DFT results

GaAl<sub>5</sub>N<sub>4</sub>P<sub>2</sub> [P3m1], at 1.5 GPa by GGA-PBEsol -> calculated E<sub>gap</sub> 0.00 eV
Ti<sub>3</sub>Ta<sub>2</sub>NbC<sub>6</sub> [P-3m1] by HSE12+SOC -> calculated E<sub>gap</sub> 0.00 eV